Calculated properties

1. SrPt5Au7 [#44]: r2SCAN meta-GGA E_f -0.24 eV per atom
2. YScMgAg [#99]: r2SCAN meta-GGA ε′(633 nm) -3.7, imaginary permittivity ε″ at 633 nm 14
3. KUO3 [#221]: r2SCAN+U longitudinal sound velocity 5.98 km/s, v_t 3.26 km/s, average sound velocity 3.64 km/s, T_D 430 K, κ_L,min 1.1 W/m-K
4. FeRu6Al5 [Immm]: r2SCAN meta-GGA E_f -0.61 eV per atom
5. CsGeH3 [#62]: r2SCAN meta-GGA avg. Bader charge (Cs) 0.82 e, avg. Bader charge (Ge) 0.54 e, avg. Bader charge (H) -0.45 e
6. Y3Zr [#187]: r2SCAN meta-GGA EFG V_zz (Zr) 9.85 ×10²¹ V/m², η_Q(Zr) 0.00, size of the Zr NMR quadrupolar coupling C_Q 41.9 MHz, highest Zr NQR frequency 12.6 MHz
7. Zr4CoC2 [#63]: r2SCAN meta-GGA maximum integrated spin magnetization within an atomic sphere 0.82 μB
8. Ca3Pt2Ge2 [#57]: r2SCAN meta-GGA DOS at the Fermi level (SOC included) 0.35 per eV per atom
9. CsNa2Sb [#59]: r2SCAN+rVV10 VB1–VB2 splitting 0.07 eV
10. K4CeSm3S8 [#166]: r2SCAN+rVV10 convex hull distance ΔE_hull 1 meV per atom, volumetric mass density 3.87 g/cm^3, net moment μ_net not counting the samarium 4f electrons 1 μB per formula unit
11. Cs2Pu3O8(TeO3)2 [#2]: r2SCAN meta-GGA net magnetization 0.10 μB per atom
12. LaCuMg2S4 [Cmcm]: r2SCAN meta-GGA centroid of the occupied S 3p PDOS (E_VBM = 0) -2.99 eV